Computed values

Crystal & Symmetry & System & Functional & Result \\
\hline
NaBiSe$_2$ & #166 & using the NaErSe$_2$ cell parameters & GGA-PBEsol & avg. NN distance r$_{NN}$ 2.908 angstrom; average distance from the Bi site to its 6 nearest neighbors 2.904 angstrom \\
TiGeO4 & I-4m2 & on the lattice of TiSnO4 & r²SCAN & avg. NN distance r$_{NN}$ 1.974 angstrom; average distance from the Ge site to its 6 nearest neighbors 1.976 angstrom \\
zinc diiodide & #164 & using the ZnAt$_2$ cell parameters & HSE06+D3 & avg. NN distance r$_{NN}$ 2.880 angstrom; average distance from the I site to its 3 nearest neighbors 2.880 angstrom \\
CsCl-type cobalt monosilicide & - & [001], [110] shear strain component = +6.75% & r²SCAN & avg. NN distance r$_{NN}$ 2.317 angstrom; minimum first-shell coordination distance d$_{min}$ of Co 2.317 angstrom; longest Co–neighbour distance in the first coordination sphere 2.469 angstrom \\
A15 vanadium-gallium & - & [110], [001] shear strain component = +1.8% & r²SCAN & avg. NN distance r$_{NN}$ 2.446 angstrom; minimum first-shell coordination distance d$_{min}$ of V 2.376 angstrom; longest V–neighbour distance in the first coordination sphere 2.962 angstrom \\
WPtS3Te & P3m1 & on the lattice of VPtS3Te & r²SCAN+rVV10 & avg. NN distance r$_{NN}$ 2.460 angstrom; average distance from the W site to its 3 nearest neighbors 2.422 angstrom \\
Mg$_2$GaBiO$_6$ & #146 & (10$\bar{1}$0) in-plane biaxial strain of -4.5%, no out-of-plane cell relaxation & r²SCAN & avg. NN distance r$_{NN}$ 1.935 angstrom; minimum first-shell coordination distance d$_{min}$ of Mg 1.937 angstrom; longest Mg–neighbour distance in the first coordination sphere 2.110 angstrom \\
YTi$_2$N$_3$ & #164 & using the YZr$_2$N$_3$ cell parameters & r²SCAN & avg. NN distance r$_{NN}$ 2.308 angstrom; average distance from the Ti site to its 6 nearest neighbors 2.279 angstrom \\
AgAl$_4$ & #166 & using the CoAl$_4$ cell parameters & r²SCAN & avg. NN distance r$_{NN}$ 2.681 angstrom; average distance from the Ag site to its 6 nearest neighbors 2.692 angstrom \\
MgHg$_2$ZnTe$_4$ & #25 & using the CdHg$_2$ZnTe$_4$ cell parameters & r²SCAN & avg. NN distance r$_{NN}$ 2.740 angstrom; average distance from the Mg site to its 4 nearest neighbors 2.805 angstrom \\
MgZr$_2$C & #160 & using the MgTi$_2$C cell parameters & r²SCAN & avg. NN distance r$_{NN}$ 2.403 angstrom; average distance from the Zr site to its 3 nearest neighbors 2.196 angstrom \\
tungsten(VI) oxide & #57 & uniaxially strained by +1.5% along [100], zero transverse strain & HSE & avg. NN distance r$_{NN}$ 1.784 angstrom; minimum first-shell coordination distance d$_{min}$ of O 1.739 angstrom; longest O–neighbour distance in the first coordination sphere 1.888 angstrom \\
WSi & #198 & using the CrSi cell parameters & r²SCAN & avg. NN distance r$_{NN}$ 2.310 angstrom; average distance from the W site to its 13 nearest neighbors 2.608 angstrom \\
Cd$_3$ZnSe$_4$ & #38 & [010], [100] shear strain component = +1.2% & HSE & avg. NN distance r$_{NN}$ 2.567 angstrom; minimum first-shell coordination distance d$_{min}$ of Se 2.497 angstrom; longest Se–neighbour distance in the first coordination sphere 2.675 angstrom \\
HfZrO4 & Pmn21 & +3% uniaxial strain along [100], other dimensions held & r²SCAN & avg. NN distance r$_{NN}$ 2.128 angstrom; minimum first-shell coordination distance d$_{min}$ of Hf 2.100 angstrom; longest Hf–neighbour distance in the first coordination sphere 2.668 angstrom \\
TaTiNb$_4$Si$_4$ & #83 & (001) in-plane biaxial strain of +1%, no out-of-plane cell relaxation & r²SCAN & avg. NN distance r$_{NN}$ 2.543 angstrom; minimum first-shell coordination distance d$_{min}$ of Si 2.432 angstrom; longest Si–neighbour distance in the first coordination sphere 2.700 angstrom \\